First-principles data

r2SCAN meta-GGA gives PtSe [R3m] ((0001) biaxial strain, ε = +2%) a DOS within ~0.2 eV of E$_F$ of 0.462 states/eV per atom, a strain energy per atom of 8.725 meV/atom and a half-trace of the in-plane stress tensor (compression negative) of 3.467 GPa.
MS2 gives ordered Ge$_{0.25}$Sn$_{0.625}$Si$_{0.125}$ [Cmm2] ((001) biaxial strain, ε = +1.5%) a DOS within ~0.2 eV of E$_F$ of 0.092 states/eV per atom.